First-principles data

Formula	Symmetry	Functional	Result
ZnAlAsSe	R3m, #160	r²SCAN	magnitude of C_Q(Al) 5.71 MHz; highest nuclear quadrupole resonance frequency of aluminum 1.71 MHz; V_zz at the As nucleus 0.125 ×10²¹ V/m²; EFG asymmetry parameter η at the As site 0.00; magnitude of C_Q(As) 0.939 MHz; highest nuclear quadrupole resonance frequency of arsenic 0.470 MHz
CrSbF4	Pmn21, #31	r2SCAN+U	magnitude of C_Q(Sb) 1035 MHz; highest nuclear quadrupole resonance frequency of antimony 303 MHz
TaNb2Ru3	Pmma, #51	r²SCAN	magnitude of C_Q(Nb) 13.5 MHz; highest nuclear quadrupole resonance frequency of niobium 2.25 MHz
Ta2Pd8Ga	Immm, #71	r²SCAN	magnitude of C_Q(Ga) 21.2 MHz; highest nuclear quadrupole resonance frequency of gallium 12.1 MHz
La2Rh5Zn2In	P4/mbm, #127	r²SCAN	magnitude of C_Q(Zn) 18.7 MHz; highest nuclear quadrupole resonance frequency of zinc 5.40 MHz; V_zz at the In nucleus -1.12 ×10²¹ V/m²; EFG asymmetry parameter η at the In site 0.00; magnitude of C_Q(In) 20.9 MHz; highest nuclear quadrupole resonance frequency of indium 3.48 MHz
Zr2TiBi	P4/mmm, #123	r²SCAN	magnitude of C_Q(Ti) 26.0 MHz; highest nuclear quadrupole resonance frequency of titanium 5.57 MHz; V_zz at the Bi nucleus 16.0 ×10²¹ V/m²; EFG asymmetry parameter η at the Bi site 0.00; magnitude of C_Q(Bi) 164 MHz; highest nuclear quadrupole resonance frequency of bismuth 27.3 MHz
ZnPdScO4	C2/c	r²SCAN	magnitude of C_Q(Sc) 8.12 MHz; highest nuclear quadrupole resonance frequency of scandium 1.66 MHz
Sc2MgZnGa2	P-6m2, #187	r²SCAN	magnitude of C_Q(Mg) 10.2 MHz; highest nuclear quadrupole resonance frequency of magnesium 3.06 MHz; V_zz at the Zn nucleus 4.90 ×10²¹ V/m²; EFG asymmetry parameter η at the Zn site 0.00; magnitude of C_Q(Zn) 14.5 MHz; highest nuclear quadrupole resonance frequency of zinc 4.34 MHz
BaScMgSn2	I-4m2, #119	r²SCAN	magnitude of C_Q(Sc) 4.99 MHz; highest nuclear quadrupole resonance frequency of scandium 1.07 MHz; V_zz at the Mg nucleus 0.68 ×10²¹ V/m²; EFG asymmetry parameter η at the Mg site 0.00; magnitude of C_Q(Mg) 3.27 MHz; highest nuclear quadrupole resonance frequency of magnesium 0.982 MHz
Rb2CrAs2	Ibam	r2SCAN+rVV10	magnitude of C_Q(Cr) 12.6 MHz; highest nuclear quadrupole resonance frequency of chromium 6.28 MHz; V_zz at the As nucleus 9.47 ×10²¹ V/m²; EFG asymmetry parameter η at the As site 0.40; magnitude of C_Q(As) 71.2 MHz; highest nuclear quadrupole resonance frequency of arsenic 36.6 MHz
SrBiO2Br	Cmcm, #63	r²SCAN	magnitude of C_Q(Bi) 379 MHz; highest nuclear quadrupole resonance frequency of bismuth 62.6 MHz; V_zz at the O nucleus 5.52 ×10²¹ V/m²; EFG asymmetry parameter η at the O site 0.82; magnitude of C_Q(O) 3.42 MHz; highest nuclear quadrupole resonance frequency of oxygen 0.931 MHz
SrMoF5	C2/c	r2SCAN+U	magnitude of C_Q(Mo) 4.53 MHz; highest nuclear quadrupole resonance frequency of molybdenum 1.22 MHz
NiAs-type titanium arsenide	-	r²SCAN	magnitude of C_Q(As) 12.5 MHz; highest nuclear quadrupole resonance frequency of arsenic 6.27 MHz
RbSrFe2Br8	P1, #1	r2SCAN+U+rVV10	magnitude of C_Q(Sr) 18.6 MHz; highest nuclear quadrupole resonance frequency of strontium 2.86 MHz
Rb2LiBaBr5	Cmc21	r2SCAN+rVV10	magnitude of C_Q(Ba) 35.4 MHz; highest nuclear quadrupole resonance frequency of barium 20.1 MHz
TiV2Au	P42/mmc	r²SCAN	magnitude of C_Q(V) 1.25 MHz; highest nuclear quadrupole resonance frequency of vanadium 0.261 MHz
Cs2BaV3F12	C2/m	r2SCAN+U	magnitude of C_Q(Ba) 74.9 MHz; highest nuclear quadrupole resonance frequency of barium 39.6 MHz
KCuPaSe3	Cmcm, #63	r2SCAN+rVV10	magnitude of C_Q(Cu) 1.55 MHz; highest nuclear quadrupole resonance frequency of copper 0.887 MHz
GdScO2	R-3m, #166	r²SCAN	magnitude of C_Q(Sc) 78.6 MHz; highest nuclear quadrupole resonance frequency of scandium 16.8 MHz; V_zz at the O nucleus -1.65 ×10²¹ V/m²; EFG asymmetry parameter η at the O site 0.00; magnitude of C_Q(O) 1.02 MHz; highest nuclear quadrupole resonance frequency of oxygen 0.307 MHz
Cr2Ni9Ga	P4/mmm, #123	r²SCAN	magnitude of C_Q(Ga) 0.283 MHz; highest nuclear quadrupole resonance frequency of gallium 0.141 MHz
SrV2As2	I4/mmm, #139	r²SCAN	magnitude of C_Q(V) 1.55 MHz; highest nuclear quadrupole resonance frequency of vanadium 0.333 MHz; V_zz at the As nucleus 1.95 ×10²¹ V/m²; EFG asymmetry parameter η at the As site 0.00; magnitude of C_Q(As) 14.7 MHz; highest nuclear quadrupole resonance frequency of arsenic 7.33 MHz
Zr2CoPTe	P63/mmc	r²SCAN	magnitude of C_Q(Co) 7.12 MHz; highest nuclear quadrupole resonance frequency of cobalt 1.53 MHz; V_zz at the P nucleus 1.33 ×10²¹ V/m²; EFG asymmetry parameter η at the P site 0.00; V_zz at the Te nucleus 8.36 ×10²¹ V/m²; EFG asymmetry parameter η at the Te site 0.00
Fe2ScO2(BO3)	Pbam, #55	r2SCAN+U	magnitude of C_Q(B) 2.62 MHz; highest nuclear quadrupole resonance frequency of boron 1.31 MHz
SrZnBi2	I4/mmm, #139	r2SCAN+rVV10	magnitude of C_Q(Zn) 4.30 MHz; highest nuclear quadrupole resonance frequency of zinc 1.29 MHz